{"formula": "Ta₆WIr₅", "sg": "Cmmm, #65", "xc": "r2SCAN+SOC", "density of states N(E) averaged over approximately EF ± 0.4 eV [states/eV per atom]": 0.852}